Simulation summary

amorphous oxide with a metal composition of In:Ga:Zn = 1:1:2, O atom (neighbours Ga at 1.82 Å (which has 4 O), Zn at 1.89 Å (3 O), In at 2.11 Å (6 O)), defect-free, melt-quenched sample 4 by r²SCAN (remark: not checked against measurements; a learned potential made the glass) -> initial-state O 1s binding-energy shift (relative to its element's mean in the defect-free film) -0.22 eV
amorphous InGaZnO4 of low density (5.53 g/cm³), O atom (of a hydroxyl; neighbours Ga at 1.91 Å (which has 4 O), Zn at 2.01 Å (4 O), In at 2.41 Å (6 O); H at 0.996 Å; 1.0 Å from the defect) at interstitial H (charge +1; as a hydroxyl; nearest metals Zn at 2.4 Å, Ga at 2.5 Å, Ga at 2.5 Å, In at 2.6 Å and In at 3.0 Å) by r²SCAN (remark: not checked against measurements; a learned potential made the glass; without the cell's charged background, about 0.2 eV higher per unit of positive charge; with the core hole its sign may differ) -> initial-state O 1s binding-energy shift (relative to its element's mean in the defect-free film) 1.19 eV, initial-state O 1s binding-energy shift (relative to the same atom without the defect) 1.17 eV
amorphous oxide of Ga and Zn in the atomic ratio 2:1, O atom (bonded to 4 Ga; 3.21 Å from the defect) at interstitial H (charge +1; as a hydroxyl; nearest metals Ga at 2.4 Å, Zn at 2.5 Å, Zn at 2.5 Å, Ga at 2.7 Å and Ga at 2.8 Å) by r²SCAN (remark: not checked against measurements; a learned potential made the glass; without the cell's charged background, about 0.2 eV higher per unit of positive charge; with the core hole its sign may differ) -> initial-state O 1s binding-energy shift (relative to its element's mean in the defect-free film) 0.67 eV, initial-state O 1s binding-energy shift (relative to the same atom without the defect) 0.18 eV
amorphous oxide with a metal composition of In:Ga:Zn = 1:3:2, O atom (bonded to 2 In, 1 Ga and 1 Zn; 3.79 Å from the defect) at an O vacancy holding one H (charge +1; as H on metal; the missing O was bonded to 1 In, 1 Ga and 1 Zn; nearest metals Zn at 1.7 Å, Ga at 2.0 Å, In at 2.6 Å, Ga at 3.1 Å and Ga at 3.2 Å) by r²SCAN (remark: not checked against measurements; a learned potential made the glass; without the cell's charged background, about 0.2 eV higher per unit of positive charge; with the core hole its sign may differ) -> initial-state O 1s binding-energy shift (relative to its element's mean in the defect-free film) 0.33 eV, initial-state O 1s binding-energy shift (relative to the same atom without the defect) 0.20 eV
amorphous oxide of In and Ga in the atomic ratio 2:1, O atom (of a hydroxyl; neighbours Ga at 1.98 Å (which has 3 O), In at 2.28 Å (5 O), In at 2.30 Å (6 O); H at 1.009 Å; 1.01 Å from the defect) at interstitial H (charge -1; as a hydroxyl; nearest metals Ga at 2.4 Å, In at 2.7 Å, In at 2.8 Å, In at 2.8 Å and In at 3.2 Å) by r²SCAN (remark: not checked against measurements; a learned potential made the glass; it may ionize in a larger cell; metals trap two of the electrons, and in HSE06 such forms are almost never as stable as charge +1; without the cell's charged background, about 0.2 eV higher per unit of positive charge; with the core hole its sign may differ) -> initial-state O 1s binding-energy shift (relative to its element's mean in the defect-free film) 0.91 eV, initial-state O 1s binding-energy shift (relative to the same atom without the defect) 1.26 eV
amorphous oxide with a metal composition of In:Ga:Zn = 2:1:1, O atom (bonded to 3 In and 1 Ga; 3.51 Å from the defect) at interstitial H (charge -1; as a hydroxyl; nearest metals Ga at 2.5 Å, Ga at 2.6 Å, In at 2.8 Å, Ga at 3.1 Å and Ga at 3.1 Å) by r²SCAN (remark: not checked against measurements; a learned potential made the glass; it may ionize in a larger cell; metals trap two of the electrons, and in HSE06 such forms are almost never as stable as charge +1; includes a lasting rearrangement of the glass; without the cell's charged background, about 0.2 eV higher per unit of positive charge; with the core hole its sign may differ) -> initial-state O 1s binding-energy shift (relative to its element's mean in the defect-free film) 0.19 eV, initial-state O 1s binding-energy shift (relative to the same atom without the defect) -0.27 eV
amorphous oxide of Ga and Zn in the atomic ratio 1:2, O atom (bonded to 2 Ga; 3.91 Å from the defect) at interstitial H (charge +1; as a hydroxyl; nearest metals Ga at 2.4 Å, Zn at 2.5 Å, Zn at 2.5 Å, Zn at 2.6 Å and Zn at 2.8 Å) by r²SCAN (remark: not checked against measurements; a learned potential made the glass; includes a lasting rearrangement of the glass; without the cell's charged background, about 0.2 eV higher per unit of positive charge; with the core hole its sign may differ) -> initial-state O 1s binding-energy shift (relative to its element's mean in the defect-free film) -0.92 eV, initial-state O 1s binding-energy shift (relative to the same atom without the defect) -0.03 eV
amorphous oxide of In and Ga in the atomic ratio 1:1, O atom (bonded to 3 In and 1 Ga; 3.22 Å from the defect) at interstitial H (charge -1; as a hydroxyl; nearest metals Ga at 2.4 Å, Ga at 2.5 Å, In at 2.7 Å, In at 2.7 Å and Ga at 2.7 Å) by r²SCAN (remark: not checked against measurements; a learned potential made the glass; metals trap two of the electrons, and in HSE06 such forms are almost never as stable as charge +1; includes a lasting rearrangement of the glass; without the cell's charged background, about 0.2 eV higher per unit of positive charge; with the core hole its sign may differ) -> initial-state O 1s binding-energy shift (relative to its element's mean in the defect-free film) 0.03 eV, initial-state O 1s binding-energy shift (relative to the same atom without the defect) 0.05 eV
amorphous oxide with a metal composition of In:Ga:Zn = 5:1:3, O atom (bonded to 1 In, 1 Ga and 1 Zn; 3.51 Å from the defect) at interstitial H (charge -1; as a hydroxyl; nearest metals Zn at 2.3 Å, Zn at 2.6 Å, Zn at 2.6 Å, In at 2.7 Å and Ga at 3.0 Å) by r²SCAN (remark: not checked against measurements; a learned potential made the glass; it may ionize in a larger cell; metals trap two of the electrons, and in HSE06 such forms are almost never as stable as charge +1; without the cell's charged background, about 0.2 eV higher per unit of positive charge; with the core hole its sign may differ) -> initial-state O 1s binding-energy shift (relative to its element's mean in the defect-free film) 0.07 eV, initial-state O 1s binding-energy shift (relative to the same atom without the defect) 0.07 eV
amorphous oxide with a metal composition of In:Ga:Zn = 4:2:3, O atom (bonded to 2 In and 1 Zn; 2.91 Å from the defect) at an O vacancy holding two H (charge +2; as one H on metal and a hydroxyl; the missing O was bonded to 1 In, 1 Ga and 2 Zn; nearest metals Ga at 1.8 Å, Zn at 2.1 Å, In at 2.5 Å, Zn at 2.9 Å and Zn at 3.5 Å) by r²SCAN (remark: not checked against measurements; a learned potential made the glass; without the cell's charged background, about 0.2 eV higher per unit of positive charge; with the core hole its sign may differ) -> initial-state O 1s binding-energy shift (relative to its element's mean in the defect-free film) -0.11 eV, initial-state O 1s binding-energy shift (relative to the same atom without the defect) 0.21 eV
amorphous oxide of In and Zn in the atomic ratio 1:1, O atom (bonded to 3 In and 1 Zn; 3.58 Å from the defect) at interstitial H (charge -1; as a hydroxyl; nearest metals In at 2.6 Å, In at 2.6 Å, Zn at 2.7 Å, In at 2.7 Å and In at 2.9 Å) by r²SCAN (remark: not checked against measurements; a learned potential made the glass; it may ionize in a larger cell; metals trap two of the electrons, and in HSE06 such forms are almost never as stable as charge +1; without the cell's charged background, about 0.2 eV higher per unit of positive charge; with the core hole its sign may differ) -> initial-state O 1s binding-energy shift (relative to its element's mean in the defect-free film) 0.33 eV, initial-state O 1s binding-energy shift (relative to the same atom without the defect) -0.02 eV
amorphous In-Ga-Zn oxide (In:Ga:Zn = 4:1:1), O atom (bonded to 2 In and 1 Ga; 3.75 Å from the defect) at interstitial H (charge +1; as a hydroxyl; nearest metals In at 2.6 Å, Zn at 2.6 Å, In at 2.7 Å, In at 2.8 Å and Ga at 3.2 Å) by r²SCAN (remark: not checked against measurements; a learned potential made the glass; without the cell's charged background, about 0.2 eV higher per unit of positive charge; with the core hole its sign may differ) -> initial-state O 1s binding-energy shift (relative to its element's mean in the defect-free film) -0.34 eV, initial-state O 1s binding-energy shift (relative to the same atom without the defect) -0.01 eV